Compound  Symmetry  Method  Remark  Total energy with respect to the P21/m structure [meV/atom]
1T-molybdenum ditelluride  #164  SevenNet-l3i5 (machine-learned potential)  doubtful: it includes the strain energy of another functional's geometry  50.89